Simulation summary

- BiSbSe<sub>3</sub> (space group R3m, #160), isolated sheet, 2-layer-thick film: PBE+D3(BJ) mean distance to the closest neighbouring atom 2.859 Å, out-of-plane distance between the outermost atoms 16.43 Å, avg. interlayer spacing 9.475 Å
- Al4InGaSe6, sheet: MACE-MPA-0+D3(BJ) (machine-learned potential) (remark: doubtful: the cell and its end members may not have kept one structure) mixing energy relative to isostructural In<sub>5</sub>GaSe<sub>6</sub> and Al<sub>5</sub>GaSe<sub>6</sub> sheets 4.630 meV atom⁻¹
- Rh2Cu (space group I4/mcm), (101) surface, 5.5 Å film: MACE-MPA-0 (machine-learned potential) specific surface energy 1.50 J/m^2
- FeNi3B2 (space group Fmm2): DFT-LDA (remark: not the ground state) calculated electronic band gap 0.00 eV
- BaNi<sub>2</sub>P<sub>2</sub> (space group I4/mmm, #139), (100)-oriented surface, 7.9-Å-thick slab: GGA-PBE mean distance to the closest neighbouring atom 2.424 Å, slab thickness d between the centres of the outermost atoms 6.202 Å, shortest interatomic contact 2.165 Å
- AlPb<sub>2</sub>NbO<sub>6</sub> (space group Pmm2, #25), N<sub>O</sub> center (site 4 of 5), 8.33% N substitution: GGA-PBEsol calculated largest eigenvalue gap in the neighborhood of the Fermi level 0.632 eV, calculated occupied-unoccupied gap 0.000 eV
- tetragonal PtS, P<sub>S</sub> center, doped at 1 in 16, biaxially strained by -0.75% in the (001) plane: r²SCAN+SOC (remark: doubtful: it includes the strain energy of another functional's geometry) substitutional energy 0.56 eV
- cubic Ca<sub>2</sub>Si, (111)-oriented surface, 4.1-Å-thick slab: GGA-PBE calculated lowest direct band-gap energy E<sub>dir</sub> 1.076 eV; vs observed: bulk Ca2Si (Pnma): band gap 0.9 eV (298 K)
- silver subfluoride (Ag2F) (space group P-3m1): r2SCAN meta-GGA DOS near E<sub>F</sub> (about ±0.4 eV) 0.113 states/eV per atom
- Ag<sub>2</sub>S (space group Cmcm, #63), Au<sub>Ag</sub> center (3-fold site), 1-in-16 replacement: HSE06@PBE calculated largest eigenvalue gap in the neighborhood of the Fermi level 1.934 eV, calculated occupied-unoccupied gap 1.934 eV; vs observed: undoped Ag2S (P21/c): band gap 1.1 eV (approximate value)
- hexagonal NiSe (space group P63/mmc), In substituting for Ni, 1 in 16: PW91 (remark: doubtful: it includes the strain energy of another functional's geometry) substitutional energy 0.66 eV
- NaCuO<sub>2</sub> (space group C2/m, #12): GGA-PBE (remark: doubtful) calculated largest eigenvalue gap in the neighborhood of the Fermi level 0.431 eV, calculated occupied-unoccupied gap 0.431 eV